PBEsol+DMFT predicts that MnGa (P213) has a largest lasting moment of a d shell in the paramagnet of 2.918 μB and a largest instantaneous moment of a d shell of 3.232 μB.

GGA-PBEsol predicts that NaC2S2 (C2/m, #12) has a mean distance from the S site to its first shell of neighbours of 1.660 Å.